First-principles data

a shorted capacitor of tetragonal (P4mm) PbTiO3 (001) between Co-ended CoAl(001) electrodes (17 cation planes thick, ending in TiO2, CsCl-type CoAl strained to fit the film, abrupt single-domain model, at the interface that the polarization points toward) was studied in r2SCAN+rVV10 (remark: not checked against measurements), where its areal density of contacts from the film's Ti to the electrode's Al equals 6.6 per nm², its shortest length of contacts from the film's Ti to the electrode's Al equals 3.06 Å and its mean length of contacts from the film's Ti to the electrode's Al equals 3.06 Å.
one Sn atom replacing one Al atom 4.0 Å under the Al-terminated (110) face of Al3Ta was studied in BEEF-vdW on rescaled rev-vdW-DF2 geometries (remark: the same calculation in rev-vdW-DF2 missed its lab check on pure metals), where its substitution energy (Sn taken from solid α-Sn, Al returned to solid Al) equals 1.53 eV.
Within TASK on r2SCAN+rVV10 geometries, 2H-stacked MoS2 (P63/mmc) in which niobium substitutes for 2% of the molybdenum atoms (impurity density 3.7×10²⁰ cm⁻³) (bulk layered material, ordered neutral dopants, lattice constants fixed at pristine r2SCAN+rVV10 values, SOC neglected) (remark: the same calculation in HSE06 missed its lab check) is found to have an optical effective mass (undoped host with as many holes in jellium) of 0.753 m_e and a unscreened plasma energy (undoped host with as many holes in jellium) of 0.822 eV.
Within rev-vdW-DF2, Mo((CH3)3CN) adsorbed on Mo/N-terminated β-Mo2N(001) (remark: the program warned about an electronic state) is found to have a shortest bond from adsorbate Mo to surface Mo of 2.60 Å, a shortest bond from adsorbate N to surface Mo of 2.04 Å, a C-C bond length within the adsorbate of 1.54 Å, a Mo-N bond length within the adsorbate of 1.89 Å and a C-N bond length within the adsorbate of 1.46 Å.
the dissociation of adsorbed CH3 into adsorbed CH2 and H on Co(0001) was studied in RPBE//rev-vdW-DF2, where its activation barrier from the adsorbed reactant equals 0.77 eV.
polar orthorhombic (Pca21) Hf0.5Zr0.5O2 with Sc on 6.25% of the cation sites and compensating vacancies on 1.56% of the O sites (stress-free, one quasi-random Hf15Zr15Sc2O63 cell) was studied in r2SCAN+rVV10, where its volume per cation site equals 33.50 Å³ and its mean polar displacement of the anions from their fluorite sites equals 0.272 Å.
Complex of one Au atom on an Al site and one Al vacancy in AuAl intermetallic (P2_1/m, monoclinic) (lattice parameter β = 92 deg) was studied in r2SCAN (remark: this method missed its lab check on diffusion in compounds; a lower path may exist), where its migration barrier (across (100)) equals 0.98 eV, its activation energy of diffusion, formation plus migration (across (100), stoichiometric crystal at 300 °C) equals 2.76 eV, its migration barrier counted from the lowest metastable state on its path (across (100)) equals 0.81 eV, its migration barrier (along b) equals 0.71 eV, its activation energy of diffusion, formation plus migration (along b, stoichiometric crystal at 300 °C) equals 2.49 eV and its migration barrier counted from the lowest metastable state on its path (along b) equals 0.42 eV.
A Ga atom (bonded to 4 O; 2.66 Å from the defect) at interstitial H (charge -1; as a hydroxyl; nearest metals Ga at 2.2 Å, Zn at 2.3 Å, Ga at 2.7 Å, Ga at 2.7 Å and In at 3.0 Å) in InGaZnO4 with an amorphous structure was studied in LAK on r2SCAN geometries (remark: such values missed their lab check; a learned potential made the glass; metals trap two of the electrons, and in HSE06 such forms are almost never as stable as charge +1), where its quadrupole coupling C_Q of ⁷¹Ga equals 14.8 MHz.
Within one-shot HSE06 on r2SCAN+rVV10 orbitals and geometries, a freestanding HfO2 membrane with (111) faces and 5 cation layers, derived from the monoclinic P21/c polymorph (ε_xx = ε_yy = +1.5%, clean slab) (remark: not checked against measurements) is found to have a surface energy (mean of both faces, relative to the equally strained crystal) of 1.4 J/m², an energy relative to the bulk monoclinic (P21/c) phase without strain of 453.1 meV per cation and an energy of the equally strained crystal that it was cut from relative to the bulk monoclinic (P21/c) phase without strain of 11.1 meV per cation.
the ionizing electron–ZrCl2(OH) collision producing ZrCl2 + OH⁺ + 2e in the gas phase was studied in ωB97M-V//ωB97X-D3(BJ) (remark: not checked against measurements), where its thermochemical threshold energy at 0 K equals 18.68 eV.
Within B2GP-PLYP-D3(BJ)//ωB97X-D3(BJ), the dissociation of SiOCl into SiO and Cl in the gas phase (remark: not checked against measurements) is found to have a bond dissociation energy at 0 K of 1.83 eV.
the gas-phase dissociative electron attachment e⁻ + SeCl(SMe) → Se(SMe) + Cl⁻ was studied in B2GP-PLYP-D3(BJ)//ωB97X-D3(BJ) (remark: not checked against measurements), where its thermochemical threshold energy at 0 K equals -1.22 eV.
Within r2SCAN ΔSCF on r2SCAN+rVV10 geometries, an N atom (in C5H15N2Si; bonded to 2 C and Si) of the adsorbed product of the step O-H* + SiMe2(NMe2)2 → O-SiMe(NMe2)2* + CH4 on OH-terminated amorphous SiO2 (4.1 OH nm⁻²) (θ = 0.69 nm⁻²) (remark: its lab check passed, but had no case like this; one small patch, and a learned potential made the glass; the surface is metastable, as it has a lower form; the product may have lower forms) is found to have a core-level N 1s binding energy (from the vacuum level of the adsorbate-free surface, calibrated to one measured line) of 403.93 eV.
Within r2SCAN+rVV10, the band of the rock of SiH2 bonded to two Si (mixed with the motion of the slab's own bonds; torsion of SiH2 bonded to Si; the lower in wavenumber of 2 such; one mode per cell) at the reacting site after the step Si2H6(g) → Si2H5* + H* (at the two atoms of one dimer (bare Si and bare Si)) on clean Si0.75Ge0.25(001)-2×1 (cell area 2.4 nm²) (remark: the product may have lower forms; less sure, as it couples to atoms that were held) is found to have a share of the named motion in the band of 19 %.
A Zn atom (bonded to 3 O at 1.88 to 2.00 Å; 3.6 Å into the amorphous InGa3Zn2O8 from the interface) in a stack of amorphous InGa3Zn2O8 with an amorphous HfO2 overlayer was studied in PBEsol ΔSCF on HSE06 geometries (remark: atoms' shifts narrowly missed their lab check; one small model of the interface), where its core-level Zn 2p binding-energy shift (relative to the mean line inside the amorphous InGa3Zn2O8) equals 0.01 eV, its initial-state part of the Zn 2p shift (relative to the mean line inside the amorphous InGa3Zn2O8) equals 0.14 eV and its final-state (screening) part of the Zn 2p shift (relative to the mean line inside the amorphous InGa3Zn2O8) equals -0.13 eV.
gaseous Ta(NtBu)(OH)3 (name: (tert-butylimido)trihydroxotantalum) was studied in binary-encounter-Bethe (BEB) theory on Hartree-Fock orbitals with an ωB97M-V threshold (remark: not checked against measurements; Hartree-Fock's electronic state may differ from DFT's), where its total electron-impact ionization cross section at 70 eV equals 21.5 Å², its total electron-impact ionization cross section at 100 eV equals 21.4 Å², its total electron-impact ionization cross section at 200 eV equals 17.6 Å², its total electron-impact ionization cross section at 500 eV equals 10.6 Å² and its total electron-impact ionization cross section at 1000 eV equals 6.50 Å².
the gas-phase ion-pair formation e⁻ + SiMe(NHMe) → Si(NHMe)⁺ + CH3⁻ + e⁻ was studied in PBE0-D3(BJ)//ωB97X-D3(BJ) (remark: not checked against measurements), where its thermochemical threshold energy at 0 K equals 9.85 eV.
Within ωB97X-D3(BJ), gaseous RuBr2(CO)4 (name: dibromotetracarbonylruthenium) is found to have a Ru-Br distance (center to ligand) of 2.516 Å, a shortest Ru-C distance (center to ligand) of 1.919 Å, a longest Ru-C distance (center to ligand) of 1.976 Å, a Br-Ru-Br angle of 92 degrees, a smallest Br-Ru-C angle of 85 degrees and a largest Br-Ru-C angle of 178 degrees.
Within PBEsol ΔSCF on r2SCAN+rVV10 geometries, a surface Zn atom (bonded to 4 O; 1.3 Å below the adsorbate-free surface's top heavy atom; one of 3 alike) beside reacted GaMe3 (split into C2H6Ga (on O) and CH3 (on Zn)) on (0001)-oriented wurtzite-phase ZnO, surface-hydroxylated to 5.6 bridging OH groups/nm² (θ = 0.92 nm⁻²) (remark: its lab check passed, but had no case like this; the slab has an unscreened polarization field; the slab's own field lowers the top's lines by roughly 0.2 eV against the substrate's; other products may be lower) is found to have a core-level Zn 2p3/2 binding-energy shift (relative to the substrate's own line) of 0.56 eV.
the gas-phase dissociative electron attachment e⁻ + ZnH(vinyl) → Zn(vinyl) + H⁻ was studied in B2GP-PLYP-D3(BJ)//ωB97X-D3(BJ) (remark: not checked against measurements), where its thermochemical threshold energy at 0 K equals 2.81 eV.
the complexation equilibrium [Zn(H2O)6]²⁺ + C6H4O2²⁻ ⇌ [Zn(C6H4O2)(H2O)4] + 2 H2O in water (ligand, in any protonation state: catecholate) was studied in LC-ωPBE-D3(BJ)/SMD//B3LYP-D4 with no outer waters (remark: the same calculation in ωB97M-V/SMD missed its lab check; the method's mean absolute error on like measurements is 8.8 log units), where its log10 of the binding constant at 25 °C equals 24.8.
the gas-phase reaction BCl2(NiPr2) → BCl2(NHiPr) + propene was studied in transition-state theory on ωB97M-V//PBE0-D3(BJ) (remark: not checked against measurements), where its log10 of the high-pressure rate constant in s⁻¹ (200 °C) equals -20.3, its log10 of the high-pressure rate constant in s⁻¹ (300 °C) equals -14.3 and its log10 of the high-pressure rate constant in s⁻¹ (400 °C) equals -10.0.
Mo(CO)2(NO)* → Mo(CO)(NO)* + CO* on Mo(110) was studied in harmonic transition-state theory on r2SCAN+rVV10//rev-vdW-DF2 (remark: the same calculation in rev-vdW-DF2 missed its lab check on barriers; the barrier may be far too high, as the path may not begin at the reactant's lowest pose), where its log10 of the forward rate constant in s⁻¹ (200 °C) equals 7.3, its log10 of the forward rate constant in s⁻¹ (300 °C) equals 8.3, its log10 of the forward rate constant in s⁻¹ (400 °C) equals 9.1 and its log10 of the backward rate constant in s⁻¹ (300 °C, per site at unit coverages) equals 8.0.
Within transition-state theory on RPBE//r2SCAN+rVV10, the reaction O-H* + O-SiH3* → (O)2SiH2* + H2 (later ligand exchange; following O-H* + SiH3(NiPr2) → O-SiH3* + HNiPr2; the grafted Si is bonded to one O of the surface) on α-Al2O3(0001), hydroxylated, 15.3 bridging OH groups/nm² (1.37 nm² surface cell) (remark: r2SCAN+rVV10 missed its lab check on barriers) is found to have a log10 of the rate constant of crossing the barrier in s⁻¹ (100 °C) of -5.2, a log10 of the rate constant of crossing the barrier in s⁻¹ (200 °C) of -1.5, a log10 of the rate constant of crossing the barrier in s⁻¹ (300 °C) of 0.9 and a log10 of the rate constant of crossing the barrier in s⁻¹ (400 °C) of 2.6.